When CH3CH2OH adsorbed on Ir(111) is calculated with r²SCAN+rVV10//rev-vdW-DF2 (remark: the same calculation in rev-vdW-DF2 missed its lab check on binding energies), the free energy of adsorption with harmonic vibrational contributions at 200 °C and 10 Pa is 0.23 eV, the free energy of adsorption with harmonic vibrational contributions at 300 °C and 10 Pa is 0.48 eV and the free energy of adsorption with harmonic vibrational contributions at 400 °C and 10 Pa is 0.72 eV.

When the gas-phase reaction [GaMe2(OMe)]2 → 2 GaMe2(OMe) is calculated with a collision-limit estimate on r²SCAN-D4//PBE0-D3(BJ) (remark: not checked against measurements), the upper bound on log10(k∞/s⁻¹) at 200 °C is -0.4, the upper bound on log10(k∞/s⁻¹) at 300 °C is 3.1 and the upper bound on log10(k∞/s⁻¹) at 400 °C is 5.5.

When tricarbonyl(1,3-cyclohexadiene)ruthenium adsorbed on amorphous SiO2 with 4.1 OH per nm² (molecularly adsorbed at 0.69 per nm²) is calculated with r²SCAN+rVV10 (remark: this method missed its lab check; one small patch, and a learned potential made the glass; the surface is metastable, as it has a lower form), the adsorption energy, defined as E(adsorbate/surface) − E(surface) − E(free adsorbate) is -0.96 eV.

When P/Cu(111) (phosphorus in the energetically favored site, area density 2.0 nm⁻²) is calculated with rev-vdW-DF2 (remark: this method missed its lab check on pure metals), the P chemisorption energy (gas ref. PH3 − 3/2 H2, exothermic negative) is -0.41 eV.